Calculated properties

Formula, Space group, Case, Theory, Remark, Result
Mo, Im-3m, "Pd on Mo's site at the ⟨100⟩ edge dislocation, b = ⟨100⟩, ξ ∥ ⟨011⟩, (011) glide plane, defect repeated periodically every 8.9 Å along the line", r2SCAN on PBEsol geometries, this method missed its lab check in other metals, "segregation energy to the dislocation, sign chosen so that positive means attraction 1.34 eV"
reaction Ru(hfac)2(CO)2* → Ru(hfac)2(CO)* + CO* on Ru(0001) precovered with 3.8 NH per nm², -, "1.59 nm² cell, hfac: hexafluoroacetylacetonate", harmonic transition-state theory on optB88-vdW//rev-vdW-DF2, "the same calculation in rev-vdW-DF2 missed its lab check on clean surfaces' barriers; any barrier to entering the layer is left out; may be too fast, as any rise to the separated fragments isn't counted", "log10 of the reactive sticking coefficient at 300 °C, neglecting site blocking by the layer 0.0"
monoclinic Ga2O3, -, "substitutional Ta on the Ga site, Ga sublattice position coordinated by 6 O atoms, mean separation 2.00 Å, total spin magnetization 0 μB (charge state +2), 1 μB (charge state +1)", DFT (r2SCAN), one charge would lose its carrier to a band; such values missed their lab check, "Franck–Condon relaxation energy in charge state +2 after a vertical transition from charge state +1 0.94 eV; dimensionless Huang–Rhys coupling constant S for the defect relaxing in charge state +2 from its charge +1 geometry 19; ħω_eff, charge state q = +2, along the +2/+1 configuration coordinate 43 meV; ħω_eff, charge state q = +1, along the +2/+1 configuration coordinate 35 meV"
hexafluoroacetylacetone (enol) adsorbed on β-Si3N4(0001) with 6.0 OH and 6.0 NH per nm², -, "undissociated, 0.67 molecules/nm²", HSE06-D3//r2SCAN+rVV10, "not checked against measurements; the surface is metastable, as it has a lower form", "adsorption energy, negative when adsorption is favourable -0.63 eV"
the reaction SiH2Cl2* → SiHCl2* + H* on Si-terminated tetragonal WSi2(112) precovered with 4.0 N(CH3)2 per nm², -, 1.24 nm² cell, RPBE//rev-vdW-DF2, not checked against measurements, reaction energy with each species adsorbed separately 0.28 eV
ZnTe, F-43m, "vacancy of Te, net spin 1 μB at charge +1 and 0 μB at charge 0", hybrid DFT (HSE06), one charge is never the lowest (negative U); such energies were too low in their lab check, vertical emission energy for recombination of a conduction band electron with the defect in charge state +1 0.38 eV; E_abs for hole photoemission to the valence band from q = +1 (vertical) 1.87 eV
α-cristobalite SiO2(101) with 4.9 single silanols per nm², -, "band of the O-H stretch of weakly hydrogen-bonded OH bonded to Ga and Si (one mode per cell) at the reacting site after the step O-SiMe3* + GaMe3 → O-GaMe2* + SiMe4 (earlier: SiMe3(NMe2) binds at O-H and loses NMe2 as HNMe2), 1.6 nm² cell", DFT (PBEsol), such values missed their lab check in r2SCAN+rVV10; the product may have lower forms, harmonic normal-mode frequency 3380 cm⁻¹
"Si(100)-(2×1), with one H on each dimer atom", -, "etch step (*O)(*Si)(*SiH)SiH + HCl(g) → (*O)(*SiH)SiHCl + *SiH (HCl breaking the Si-Si back bond; O inserted in one of its back bonds), 1.18 nm² cell", transition-state theory on rev-vdW-DF2//r2SCAN+rVV10, r2SCAN+rVV10 missed its lab check on barriers, "log10 of the forward rate constant (s⁻¹) at 25 °C, starting from the adsorbed reactant -12.6; log10 of the forward rate constant (s⁻¹) at 250 °C, starting from the adsorbed reactant -2.0; log10 of the forward rate constant (s⁻¹) at 600 °C, starting from the adsorbed reactant 3.7"
C, Fd-3m, "N on C's site next to Si on C's site, charge 0, spin 1/2, about Cs symmetry, nucleus: C with 3 C at 1.48 to 1.49 Å, with the most spin", PBEsol on HSE06 geometries, -, isotropic ¹³C hyperfine coupling constant 134 MHz; b(¹³C) (where A∥ = a + 2b) 60.5 MHz; spin density integrated over the atom's Voronoi cell 0.506 electrons
isolated Ti atom dissolved in a-SiOₓ of composition x = 1.5, -, averaged over the lowest-energy site in each cell, DD-PBE0 on r2SCAN geometries, not checked against measurements; the glass is a bond-switching model; charge or spin leaves the guest in some cells, (+2/+1) defect level above the top of the valence band 2.52 eV; (+1/0) defect level above the top of the valence band 3.04 eV
adsorbed H2 reacting with adsorbed Cl to give adsorbed HCl plus adsorbed H on the Ni/Si-terminated (111) surface of NiSi precovered with 6.9 Cl per nm², -, A = 1.16 nm², r2SCAN+rVV10//rev-vdW-DF2, "the same calculation in rev-vdW-DF2 missed its lab check on clean surfaces' barriers; the layer rearranges into a higher form than its reference, and a lower one may exist", transition-state energy relative to the separately adsorbed reactants 0.94 eV; reverse reaction barrier with respect to separately adsorbed products 0.42 eV
cyclo[CCH2CH2CHCHCH2CHCH]* on Rh(100), -, -, rev-vdW-DF2, this method missed its lab check, "E_f (vs. CH4(g), H2(g)) 5.91 eV"